Computed values

Ta2O5 in Pmmn, #59, (010) facet, 13.0-Å-thick slab; MACE-MPA-0 (machine-learned potential) (remark: doubtful); specific surface energy: 0.69 J m⁻²
Na2LiN3O6 in Imm2, #44, (010) facet, 5.1-Å-thick slab; r²SCAN+rVV10 (remark: doubtful: it includes the strain energy of another functional's geometry); specific surface energy: 0.36 J m⁻²
AuAl in Pnma, #62, (001) facet, 6.3-Å-thick slab; MACE-MPA-0 (machine-learned potential); specific surface energy: 0.96 J m⁻²
YScInN3 in P3m1, #156, (11-20) facet, 10.1-Å-thick slab; PBEsol (remark: doubtful: it includes the strain energy of another functional's geometry); specific surface energy: 2.06 J m⁻²
K4PtNi in R-3m, #166, (11-20) facet, 8.0-Å-thick slab; PBEsol; specific surface energy: 0.25 J m⁻²
HfZrO4 in Pc, #7, (010) facet, 5.0-Å-thick slab; LDA; specific surface energy: 2.06 J m⁻²
monoclinic HfO2 in P2_1/c, #14, (001) facet, 7.8-Å-thick slab; PBE (remark: doubtful: it includes the strain energy of another functional's geometry); specific surface energy: 1.45 J m⁻²
Ni3Fe in I4/mmm, #139, (100) facet, 5.2-Å-thick slab; PET-OMat-S (machine-learned potential); specific surface energy: 2.47 J m⁻²